{"compound": "InBiTa2O8", "space_group": "P-1, #2", "method": "WC", "remark": "doubtful: it includes the strain energy of another functional's geometry", "formation energy [eV atom⁻¹]": -2.39}
{"compound": "Ni2AlGa", "space_group": "P4/mmm", "method": "r²SCAN", "formation energy [eV atom⁻¹]": -0.52}
{"compound": "Mg5Cu3", "space_group": "Cmmm, #65", "method": "HSE", "formation energy [eV atom⁻¹]": -0.03}
{"compound": "Pt3Rh", "space_group": "P63/mmc, #194", "method": "PET-OMat-S (machine-learned potential)", "formation energy [eV atom⁻¹]": 0.05}
{"compound": "Au3SbSe4", "space_group": "P-43m", "method": "HSE", "formation energy [eV atom⁻¹]": 0.19}
{"compound": "Mg4CuAl", "space_group": "I422", "method": "LDA", "formation energy [eV atom⁻¹]": -0.05}
{"compound": "K2YScTe4", "space_group": "P2/m, #10", "method": "rSCAN", "remark": "doubtful: it includes the strain energy of another functional's geometry", "formation energy [eV atom⁻¹]": -1.56}
{"compound": "MgPtIn", "space_group": "F-43m, #216", "method": "PET-OMat-S (machine-learned potential)", "formation energy [eV atom⁻¹]": -0.60}
{"compound": "ordered K0.5Cs0.5MgAs", "space_group": "P4mm, #99", "method": "PET-OMAD-S (machine-learned potential)", "formation energy [eV atom⁻¹]": -0.68}
{"compound": "La2IrRh", "space_group": "Fm-3m, #225", "method": "PET-OMat-S (machine-learned potential)", "formation energy [eV atom⁻¹]": -0.62}
{"compound": "ordered Ga0.2Al0.8Sb0.4As0.6", "space_group": "R3m, #160", "method": "HSE", "remark": "doubtful: it includes the strain energy of another functional's geometry", "formation energy [eV atom⁻¹]": -0.42}
{"compound": "Sr4ZnAl", "space_group": "P4/mmm, #123", "method": "SCAN", "remark": "doubtful: it includes the strain energy of another functional's geometry", "formation energy [eV atom⁻¹]": -0.13}
{"compound": "InGaSc2N4", "space_group": "R3m", "method": "PET-MAD-S 1.6 (machine-learned potential)", "formation energy [eV atom⁻¹]": -1.08}
{"compound": "Al4Se3SCl4", "space_group": "P3m1", "method": "r2SCAN+D3(BJ)", "formation energy [eV atom⁻¹]": -1.41}
{"compound": "Zr3Pt3Ge2C", "space_group": "I-4m2", "method": "HSE", "formation energy [eV atom⁻¹]": -0.63}
{"compound": "Li4OBr2", "space_group": "I4/mmm, #139", "method": "GGA-PBEsol", "formation energy [eV atom⁻¹]": -1.77}